Simulation summary

compound & space group & case & method & remark & surface energy [J/m2] & experiment \\
\hline
In2GaPAs2 & Imm2 & (010) surface, 6.2 Å film & MACE-MPA-0 (machine-learned potential) & - & 0.53 & - \\
periclase (MgO) & - & (001) slab, 8.4 Å thick layer & PBE+D3 & - & 1.40 & surface energy 1.2 J/m² (rock-salt, (001) face) \\
PtNiGe2(100) surface & Pmn21 & 5.4 Å thick layer & PBEsol & - & 1.51 & - \\
marcasite-type CuSe2(010) surface & - & 12.2 Å thick layer & PET-OMAD-S (machine-learned potential) & - & 0.23 & - \\
Cd2P3I(001) surface & C2/c & 11.1 Å thick layer & PBE+D3(BJ) & doubtful: it includes the strain energy of another functional's geometry & 0.89 & - \\
RuGe(110) surface & Pm-3m & 4.2 Å thick layer & r2SCAN & - & 1.50 & - \\
In2GaAs3(11-20) surface & P3m1 & 8.5 Å thick layer & MACE-MPA-0 (machine-learned potential) & - & 0.45 & - \\
ordered NiGe0.5Si0.5(010) surface & Pmc21 & 16.9 Å thick layer & LDA & doubtful: it includes the strain energy of another functional's geometry & 2.37 & - \\
beta-SrSi2(100) surface & - & 6.6 Å thick layer & optB88-vdW & - & 0.94 & - \\
half-Heusler LuPtBi(110) surface & - & 9.2 Å thick layer & PBE & doubtful: it includes the strain energy of another functional's geometry & 0.95 & - \\
ordered AlP0.6As0.4(100) surface & Imm2 & 5.9 Å thick layer & PBE+D3 & doubtful: it includes the strain energy of another functional's geometry & 1.07 & - \\
Pt3Al(101) surface & I4/mcm & 6.7 Å thick layer & PET-OMAD-S (machine-learned potential) & - & 1.70 & - \\
FeCoP(001) surface & Pnma & 6.5 Å thick layer & PET-OMat-S (machine-learned potential) & - & 1.99 & - \\
Ta2O5(010) surface & Pmmn & 6.5 Å thick layer & vdW-DF-C09 & doubtful: it includes the strain energy of another functional's geometry & 1.05 & - \\
InBP2 & R3m & (11-20) surface, 3.7 Å film & PBE & - & 0.09 & - \\
Ga2Al2P3As & Cm & (010) surface, 5.9 Å film & PBE & - & 0.82 & - \\
NaGeN & P63mc & (11-20) surface, 4.7 Å film & PET-OMat-S (machine-learned potential) & - & 0.66 & - \\
Ti2CSi & Imm2 & (100) surface, 4.4 Å film & PBEsol & - & 2.30 & - \\
Au3Ag(010) surface & C2/m & 8.6 Å thick layer & EAM (force field) & - & 1.14 & - \\
zinc-blende GaN & F-43m & (110) surface, 11.0 Å film & PBE+D2 & doubtful: it includes the strain energy of another functional's geometry & 2.35 & - \\
stishovite (SiO2) & P42/mnm & (001) slab, 6.7 Å thick layer & SevenNet-l3i5 (machine-learned potential) & - & 2.56 & SiO2 (phase not stated): mean surface energy 0.2577 J/m² (powder, filler surface in air, sum of dispersion and polar components, gravimetric wetting measurement) \\
beta-LiAl & Fd-3m & (110) surface, 6.7 Å film & PET-OMat-S (machine-learned potential) & - & 0.73 & - \\
4H-Cu(0001) surface & P63/mmc & 6.2 Å thick layer & PW91 & doubtful: it includes the strain energy of another functional's geometry & 1.25 & Cu (fcc, Fm-3m): mean surface energy 1.7 J/m² \\
ordered PbSe0.5Te0.5(11-20) surface & R-3m & 8.8 Å thick layer & PET-OMAD-S (machine-learned potential) & - & 0.32 & - \\